DFT results

formula; space group; case; method; remark; result; measured
AgInS2; P3m1, No. 156; element: Ag; r2SCAN+rVV10, harmonic; -; "min. optical phonon freq. at Γ (DFT-r2SCAN, neg. if imag.) 50 cm⁻¹; ω_max(Γ) (r2SCAN, no LO-TO splitting) 344 cm⁻¹; minimum r2SCAN phonon frequency at cell-doubling zone-boundary points (negative if imaginary) 12 cm⁻¹; most negative vibrational frequency with the r2SCAN meta-GGA (0 if all frequencies are real) 0 cm⁻¹; upper limit of the r2SCAN phonon spectrum 354 cm⁻¹; centre of gravity of the r²SCAN vibrational density of states 163 cm⁻¹"; -
LaWB4; Pbam; (110) surface; PBEsol; -; surface energy γ 2.28 J m-2; -
Bi6WO12; R-3, No. 148; -; r2SCAN; -; E_f -1.54 eV/atom; -
(30-31) BaPt3Zn2 surface; P6/mmm, No. 191; -; r2SCAN; -; electron work function 3.64 eV; -
Cu4CdZnO8; I-4, No. 82; -; r2SCAN; -; magnetization M 0.00 μB per atom; -
Sm3VO7; C2/m; -; r2SCAN; -; "shear modulus μ 41.2 GPa; modulus of elasticity in tension 108 GPa"; -
V6Cr6Ge3Si; Pa-3, No. 205; -; r2SCAN; -; magnetization M 0.08 μB per atom; -
CuIn2PSe2; I-4m2; -; r2SCAN; -; "density 5.34 g/cm^3; formation energy with respect to competing phases 8 meV/atom; cohesive energy E_c 3.35 eV/atom"; -
PbGa2O5; P21/c, No. 14; -; HSE06; -; theoretical VBM–CBM gap 2.28 eV; -
Ni3Si; P63/mmc, No. 194; -; r2SCAN; -; E_f -0.41 eV/atom; Ni3Si (Pm-3m): formation enthalpy -149 kJ/mol (298 K)
Ca3Mg2Hg3; P63/mcm; -; r2SCAN; -; "plasma frequency anisotropy ω_p,mid/ω_p,max along the principal axes 1; fraction of incident solar radiation absorbed by a flat surface 31 %; luminous transmittance in daylight (10 nm film) 28 %; LSPR quality factor −ε′/ε″ (λ = 555 nm) 0.95; reflectance at 555 nm 69 %; reflectance contrast between polarisations at 555 nm 9 points"; -
MgSnN2; Pna21, No. 33; -; a thermal average over PBEsol's bands (fitted to HSE06's); -; n-type conductivity effective mass from HSE06 bands 0.212 m_0; -
Co3PtAl4; P4/mmm, No. 123; -; r2SCAN; -; bulk elastic modulus 184 GPa; -
Ba3Ni2O6; R-3c, No. 167; -; r2SCAN+U, from the elastic constants; -; "polycrystalline P-wave velocity V_P 5.34 km s⁻¹; polycrystalline transverse sound velocity 2.82 km s⁻¹; θ_D from the elastic constants C_ij 381 K"; -
AlN; P63mc, No. 186; -; HSE06, on the structure from r2SCAN, of the electrons alone, at long wavelengths; -; "birefringence at the HSE06 level 0.150; refractive index n (HSE06) 1.863"; AlN (wurtzite, P63mc): refractive index 2.15 (300 K, infrared)
WBSe3; R-3m, No. 166; -; r2SCAN+rVV10; -; volume 18.9 Å³/atom; -
NiBe2Al4; Cmcm; -; r2SCAN; -; "maximum zone-center phonon frequency without the nonanalytic correction 531 cm⁻¹; minimum optical vibrational frequency 77 cm⁻¹; rms vibrational wavenumber 320 cm⁻¹"; -
Bi2HfO4S; P21/c, No. 14; -; r2SCAN+rVV10; -; bulk elastic modulus 118 GPa; -
AgGaTeS; Pna21, No. 33; temperature: 900, bands: hse06, carriers: electrons, doping: 19; strained cells' stresses (r2SCAN); -; P-wave modulus M as provided to AMSET 79 GPa; -
YCuO3; Pnma, No. 62; -; r2SCAN+U with independent particles and r2SCAN+U's gap; -; "variation of the optical absorption onset with polarisation 0.18 eV; electronic contribution to the relative permittivity at the independent-particle level 9.27; α(589 nm) 26.16 per μm"; -
MgZrN2; P3m1, No. 156; temperature: 300; Boltzmann equation in r2SCAN; -; "average lattice thermal conductivity at 300 K from the Boltzmann transport equation with r2SCAN 22.45 W/mK; r2SCAN BTE phonon thermal conductivity κ_ph in the direction of poorest heat conduction at 300 K 17.22 W/mK; ratio of maximum to minimum directional lattice thermal conductivity at 300 K from the Boltzmann transport equation with the r2SCAN functional 1.46; r2SCAN average phonon linewidth-to-frequency ratio at 300 K 1.4 %; ratio of coherence conductivity κ_c to total lattice thermal conductivity κ_L at 300 K (BTE with the r2SCAN functional) 0.71 %"; -
CoAl5(BO3)6; P-1; -; r2SCAN; -; volume 7.9 Å³/atom; -
(As2)(As4S4); P-4m2, No. 115; (201) slab; r2SCAN+rVV10; perhaps lowered by a distortion; surface energy γ 0.10 J m-2; -
Al6As4O15; P-1; -; HSE06; -; theoretical smallest direct gap 5.52 eV; -